Compound & Symmetry & Case & Functional & Remark & Result & measured \\
\hline
NaZnGe & P4/nmm & on the lattice of NaAlGe & DFT-r2SCAN & - & average DOS within approximately ±0.2 eV of the Fermi level 0.379 states/eV per atom; ħω_p (directional average) 4.761 eV; ab-plane unscreened plasma frequency 5.484 eV; intraband plasma frequency ω$_{p}$ (E ∥ c) 2.804 eV; ⟨ρλ⟩ (orientational average) 16.28 10⁻¹⁶ Ω m²; ρ$_{0λ}$ within the basal plane 12.91 10⁻¹⁶ Ω m² & - \\
HfTiCN & P4/mmm & - & DFT-PBEsol & without LO-TO splitting & highest phonon wavenumber at q = 0 (without LO–TO splitting) 649 cm^-1 & - \\
HfAlB4 & Pmmm & - & PET-OMAD-S (machine-learned potential) & - & v$_{t}$ (polycrystal) 4.361 km s⁻¹; θ$_{D}$^el 687.0 K & - \\
In$_{2}$AlN$_{3}$ & P$\bar{3}$m1 & - & SCAN & - & computed band gap 1.61 eV & - \\
InAl2NAs2 & I-4m2 & - & PET-OMat-S (machine-learned potential) & without LO-TO splitting & highest phonon wavenumber at q = 0 (without LO–TO splitting) 434 cm^-1 & - \\
ZnSiN$_{2}$ & R3m & - & revPBE+D3(BJ) & - & K$_{0}$ 189 GPa & - \\
wurtzite Si$_{0.5}$Ge$_{0.5}$ & - & (0001)-plane biaxial strain: -0.8% & DFT-r2SCAN & - & relative change in the (0001) interplanar spacing 0.208 % & - \\
calcite CaCO$_{3}$ & - & at 10 gigapascals & DFT-r2SCAN & - & volume change -9.703 % & - \\
Rb2Te & Fm-3m & on the lattice of Rb2Se & DFT-PBE & - & electron band mass 0.30 m_e & - \\
AlN & - & (0001)-plane biaxial strain: -1.5% & GW (G₀W₀@PBE) & - & computed lowest direct band-gap energy E$_{dir}$ 5.996 eV & unstrained AlN (wurtzite, P63mc): band gap = 6.2 eV (298 K) \\
wurtzite ZnSe & P63mc & - & RPBE & - & reciprocal of the direction-averaged inverse hole effective mass 0.279 m_e & ZnSe (phase not stated): hole mass = 0.6 m_e (300 K, zincblende and wurtzite not distinguished) \\
MoRuRhAl & P4mm & - & r2SCAN+rVV10 & doubtful: it includes the strain energy of another functional's geometry & ΔE$_{f}$ -0.50 eV atom⁻¹ & - \\